Calculated properties

When the reaction N-H* + Hf(NMe2)4 → N-Hf(NMe2)3* + HNMe2 (Hf(NMe2)4 = tetrakis(dimethylamido)hafnium) at a full inhibitor layer of benzoic acid (bound by PhCOOH + NH2* → C7H5O2* + NH3; 4.3 per nm²), less one molecule per cell, on amorphous Si3N4 surface with 4.3 NH2 nm⁻² and 4.3 NH nm⁻² (in-plane cell area 1.16 nm², pressure of the gas 10 Pa) is calculated with transition-state theory on r2SCAN+rVV10 (remark: not checked against measurements; a higher saddle may lie on the way; its edge-sharing tetrahedra may be unusually reactive; one patch of a glass that a learned potential made; the slab has a lower form; with estimated vibrations), the log10(r_net / s⁻¹) per site at 150 °C, competing reactions neglected is -41.3, the log10(r_net / s⁻¹) per site at 250 °C, competing reactions neglected is -34.7 and the log10(r_net / s⁻¹) per site at 350 °C, competing reactions neglected is -30.2. When the reaction TiBr4 → TiBr3* + Br* at a full inhibitor layer of aniline (bound by aniline → C6H6N* + ½ H2; 5.4 per nm²), less one molecule per cell, on Cu(111) (clean surface) (in-plane cell area 1.48 nm², pressure of the gas 10 Pa) is calculated with transition-state theory on optB88-vdW//r2SCAN+rVV10 (remark: not checked against measurements; an inhibitor lifts off the surface, over an unknown barrier; from a constrained structure, not a true saddle; includes a rearrangement of the surface; the inhibitors move aside, over an unknown barrier; the product can fall back, so it assumes a further step that takes 1 s; the top may be a constrained point on the way into the layer; with estimated vibrations), the log10(r_net / s⁻¹) per site at 250 °C, competing reactions neglected is -11.3, the log10(r_net / s⁻¹) per site at 400 °C, competing reactions neglected is -11.6 and the log10(r_net / s⁻¹) per site at 550 °C, competing reactions neglected is -11.7. We ran transition-state theory on HSE06-D3(BJ)//r2SCAN+rVV10 on the reaction C10H23OSi* + H* → C10H24OSi at a full inhibitor layer of (dimethylamino)dimethyl(octyl)silane (bound by SiMe2(nOct)(NMe2) + H* → SiC10H23* + C2H7N; 2.8 per nm²) on amorphous SiO2 with 4.1 OH per nm² (1.45 nm² cell) (remark: r2SCAN+rVV10 missed its lab check on layers' densities and losses; a higher saddle may lie on the way; an unconfirmed saddle; one patch of a glass that a learned potential made; the loss may only thin the layer; the slab has a lower form; with estimated vibrations) and found that its log10(r_net / s⁻¹) per site at 150 °C, competing reactions neglected is -15.1, its log10(r_net / s⁻¹) per site at 250 °C, competing reactions neglected is -8.3, its log10(r_net / s⁻¹) per site at 350 °C, competing reactions neglected is -3.7 and its log10(r_net / s⁻¹) per site at 450 °C, competing reactions neglected is -0.5. When the reaction [C4H9S]* + MoO2Cl2 → Cl* + [C4H9S]MoO2Cl at a full inhibitor layer of butanethiol (bound by BuSH → C4H9S* + ½ H2; 5.7 per nm²) on Ru(0001)-(2×2)-O (0.25 ML, hcp sites) (in-plane cell area 1.76 nm², pressure of the gas 10 Pa) is calculated with transition-state theory on rev-vdW-DF2//r2SCAN+rVV10 (remark: not checked against measurements; from a constrained structure, not a true saddle; the top may be a constrained point on the way into the layer; with estimated vibrations), the log10(r_net / s⁻¹) per site at 250 °C, competing reactions neglected is -21.0, the log10(r_net / s⁻¹) per site at 400 °C, competing reactions neglected is -16.3 and the log10(r_net / s⁻¹) per site at 550 °C, competing reactions neglected is -13.2. When the reaction Ru(dmbd)(CO)3 → Ru(dmbd)(CO)2* + CO* (Ru(dmbd)(CO)3 = tricarbonyl(2,3-dimethylbutadiene)ruthenium) on clean TiC(100) (in-plane cell area 1.21 nm², pressure of the gas 10 Pa) is calculated with transition-state theory on optB88-vdW//r2SCAN+rVV10 (remark: r2SCAN+rVV10 missed its lab check on sticking probabilities; the product can fall back, so it assumes a further step that takes 1 s), the log10(r_net / s⁻¹) per site at 150 °C, competing reactions neglected is 3.2, the log10(r_net / s⁻¹) per site at 250 °C, competing reactions neglected is 3.0, the log10(r_net / s⁻¹) per site at 350 °C, competing reactions neglected is 0.2 and the log10(r_net / s⁻¹) per site at 450 °C, competing reactions neglected is -1.9. We ran transition-state theory on rev-vdW-DF2//r2SCAN+rVV10 on the reaction C7H18NSi* → CH2* + C6H16NSi* at a full inhibitor layer of (diethylamino)trimethylsilane (bound by SiMe3(NEt2) → SiC7H18N* + ½ H2; 2.0 per nm²) on W(110) (clean surface) (in-plane cell area 1.48 nm²) (remark: r2SCAN+rVV10 missed its lab check on layers' densities and losses; faster ways of decomposing weren't searched; the product can fall back, so it assumes a further step that takes 1 s; the products may lie far above their lowest places; with estimated vibrations) and found that its log10(r_net / s⁻¹) per site at 150 °C, competing reactions neglected is 5.7, its log10(r_net / s⁻¹) per site at 250 °C, competing reactions neglected is 4.5, its log10(r_net / s⁻¹) per site at 350 °C, competing reactions neglected is 3.6 and its log10(r_net / s⁻¹) per site at 450 °C, competing reactions neglected is 3.0. When the reaction [C4H9O3P]H* + MoO2Cl2 → [C4H9O3P]MoO2Cl* + HCl at a full inhibitor layer of butylphosphonic acid (bound by BuPO3H2 + OH* → PC4H10O3* + H2O; 1.4 per nm²), less one molecule per cell, on W native oxide, modeled as a-WO3 with 4.1 OH/nm² (in-plane cell area 1.46 nm², pressure of the gas 10 Pa) is calculated with transition-state theory on rev-vdW-DF2//r2SCAN+rVV10 (remark: not checked against measurements; a chelated product may be lower; a lower path may exist; from a constrained structure, not a true saddle; one patch of a glass that a learned potential made; the products lie above the transition state; the separated products may be too high; with estimated vibrations), the log10(r_net / s⁻¹) per site at 250 °C, competing reactions neglected is -1.8, the log10(r_net / s⁻¹) per site at 400 °C, competing reactions neglected is -1.0 and the log10(r_net / s⁻¹) per site at 550 °C, competing reactions neglected is -0.8. When the reaction Mo(PhEt)(PhEt·H)* + H2 → MoH(PhEt)(PhEt·H)* + H* (with that H on an atom that held the fragment) on Mo(PhEt)2-exposed amorphous TiO2 (4.1 OH·nm⁻²) carrying O-Mo(PhEt)(PhEt·H)* from reaction with O-H* (in-plane cell area 1.46 nm², pressure of the gas 10 Pa) is calculated with transition-state theory on optB88-vdW//r2SCAN+rVV10 (remark: not checked against measurements; a by-product's leaving isn't counted; a lower path may exist; a product has no bond to the surface, and might desorb; one patch of a glass that a learned potential made; other bonds change too; the precursor's own reaction is doubtful; the product can fall back, so it assumes a further step that takes 1 s; with estimated vibrations), the log10(r_net / s⁻¹) per site at 150 °C, competing reactions neglected is -12.6, the log10(r_net / s⁻¹) per site at 250 °C, competing reactions neglected is -12.2, the log10(r_net / s⁻¹) per site at 350 °C, competing reactions neglected is -11.9 and the log10(r_net / s⁻¹) per site at 450 °C, competing reactions neglected is -11.7. We ran transition-state theory on optB88-vdW//r2SCAN+rVV10 on the reaction Mo(CO)6 → Mo(CO)5* + CO* at a full inhibitor layer of (dimethylamino)dimethyl(octyl)silane (bound by SiMe2(nOct)(NMe2) → SiC12H28N* + ½ H2; 1.1 per nm²) on clean TiN(100) (in-plane cell area 1.78 nm², pressure of the gas 10 Pa) (remark: not checked against measurements; from a constrained structure, not a true saddle; its electronic state is in doubt; the product can fall back, so it assumes a further step that takes 1 s; with estimated vibrations) and found that its log10(r_net / s⁻¹) per site at 150 °C, competing reactions neglected is -5.5, its log10(r_net / s⁻¹) per site at 250 °C, competing reactions neglected is -7.5 and its log10(r_net / s⁻¹) per site at 350 °C, competing reactions neglected is -8.8. We ran transition-state theory on optB88-vdW//r2SCAN+rVV10 on the reaction RuCpEt(CO)2 → C9H9O2Ru* + H* (by C-H scission, with the H going to the surface's N; RuCpEt(CO)2 = dicarbonyl(cyclopentadienyl)(ethyl)ruthenium) on bare cubic TaN(100), distorted (in-plane cell area 1.54 nm², pressure of the gas 10 Pa) (remark: r2SCAN+rVV10 missed its lab check on sticking probabilities; a structure isn't fully relaxed; its electronic state is in doubt; the ideal slab's distortion is peculiar to this cell; the product can fall back, so it assumes a further step that takes 1 s; with estimated vibrations) and found that its log10(r_net / s⁻¹) per site at 150 °C, competing reactions neglected is -8.8, its log10(r_net / s⁻¹) per site at 250 °C, competing reactions neglected is -7.1, its log10(r_net / s⁻¹) per site at 350 °C, competing reactions neglected is -6.0 and its log10(r_net / s⁻¹) per site at 450 °C, competing reactions neglected is -5.1. When the reaction [C4H9S]* + HfCl4 → Cl* + [C4H9S]HfCl3 at a full inhibitor layer of butanethiol (bound by BuSH → C4H9S* + ½ H2; 5.7 per nm²), less one molecule per cell, on bare Ir(111) (1.59 nm² cell, gas at 10 Pa) is calculated with transition-state theory on r2SCAN+rVV10 (remark: not checked against measurements; from a constrained structure, not a true saddle; the separated products may be too high; the top may be a constrained point on the way into the layer; with estimated vibrations), the log10(r_net / s⁻¹) per site at 150 °C, competing reactions neglected is -6.9, the log10(r_net / s⁻¹) per site at 250 °C, competing reactions neglected is -5.5 and the log10(r_net / s⁻¹) per site at 350 °C, competing reactions neglected is -4.6. When the reaction MoO2Cl2 → MoO2Cl* + Cl* at a full inhibitor layer of (dimethylamino)trimethylsilane (bound by SiMe3(NMe2) → SiC5H14N* + ½ H2; 2.0 per nm²) on uncovered t-W2N(001), β-Mo2N prototype (in-plane cell area 1.46 nm², pressure of the gas 10 Pa) is calculated with transition-state theory on optB88-vdW//r2SCAN+rVV10 (remark: not checked against measurements; from a constrained structure, not a true saddle; its electronic state is in doubt; the product can fall back, so it assumes a further step that takes 1 s; the slab has a lower form; with estimated vibrations), the log10(r_net / s⁻¹) per site at 250 °C, competing reactions neglected is -0.8, the log10(r_net / s⁻¹) per site at 400 °C, competing reactions neglected is -0.5 and the log10(r_net / s⁻¹) per site at 550 °C, competing reactions neglected is -0.2. When the reaction HfCl4 → HfCl3* + Cl* at a full inhibitor layer of 1,2-ethanedithiol (bound by ethanedithiol + OH* → C2H5S2* + H2O; 3.3 per nm²) on a-HfO2 with a surface OH coverage of 6.7 per nm² (in-plane cell area 1.19 nm², pressure of the gas 10 Pa) is calculated with transition-state theory on r2SCAN+rVV10 (remark: not checked against measurements; one patch of a glass that a learned potential made; the product can fall back, so it assumes a further step that takes 1 s; with estimated vibrations), the log10(r_net / s⁻¹) per site at 150 °C, competing reactions neglected is -7.9, the log10(r_net / s⁻¹) per site at 250 °C, competing reactions neglected is -8.9 and the log10(r_net / s⁻¹) per site at 350 °C, competing reactions neglected is -9.6. When the reaction [C6H5N]H* + Hf(NMe2)4 → [C6H5N]Hf(NMe2)3* + HNMe2 (Hf(NMe2)4 = tetrakis(dimethylamido)hafnium) at a full inhibitor layer of aniline (bound by aniline → C6H6N* + H*; 2.7 per nm²) on bare NiSi(010), in the setting Pnma, whose b is the shortest axis (1.13 nm² cell, gas at 10 Pa) is calculated with transition-state theory on r2SCAN+rVV10 (remark: not checked against measurements; an unconfirmed saddle; other bonds change too; the slab has a lower form; with estimated vibrations), the log10(r_net / s⁻¹) per site at 150 °C, competing reactions neglected is -11.1, the log10(r_net / s⁻¹) per site at 250 °C, competing reactions neglected is -10.3 and the log10(r_net / s⁻¹) per site at 350 °C, competing reactions neglected is -9.8. We ran transition-state theory on HSE06-D3(BJ)//r2SCAN+rVV10 on the reaction O-H* + Ru(tmm)(CO)3 → O-Ru(CO)3(tmm·H)* (Ru(tmm)(CO)3 = tricarbonyl(trimethylenemethane)ruthenium) at a full inhibitor layer of ethanol (bound by EtOH + OH* → C2H5O* + H2O; 3.4 per nm²), less one molecule per cell, on Mo native oxide, modeled as a-MoO3 with 4.1 OH/nm² (in-plane cell area 1.46 nm², pressure of the gas 10 Pa) (remark: not checked against measurements; a higher saddle may lie on the way; a structure isn't fully relaxed; from a constrained structure, not a true saddle; one patch of a glass that a learned potential made; the product can fall back, so it assumes a further step that takes 1 s; with estimated vibrations) and found that its log10(r_net / s⁻¹) per site at 150 °C, competing reactions neglected is -3.8, its log10(r_net / s⁻¹) per site at 250 °C, competing reactions neglected is -4.7 and its log10(r_net / s⁻¹) per site at 350 °C, competing reactions neglected is -6.0. We ran transition-state theory on r2SCAN+rVV10 on the reaction Ru(EtCp)(NC4H4) → C11H12NRu* + H* (by C-H scission; Ru(EtCp)(NC4H4) = (ethylcyclopentadienyl)(pyrrolyl)ruthenium) on Pt(111) (clean surface) (in-plane cell area 1.07 nm², pressure of the gas 10 Pa) (remark: this method missed its lab check on sticking probabilities; a lower, reacted state exists; its electronic state is in doubt) and found that its log10(r_net / s⁻¹) per site at 150 °C, competing reactions neglected is 4.2, its log10(r_net / s⁻¹) per site at 250 °C, competing reactions neglected is 4.2, its log10(r_net / s⁻¹) per site at 350 °C, competing reactions neglected is 4.1 and its log10(r_net / s⁻¹) per site at 450 °C, competing reactions neglected is 4.1.